Calculated properties

CsRb2AgF4 (space group Imm2, #44) by vdW-DF3-opt2 => volume 21.5 Å³ per atom
CGe2Si2 (space group R3m, #160) by r2SCAN+rVV10 => density of states within about 0.2 eV of the Fermi level 0.115 states/eV per atom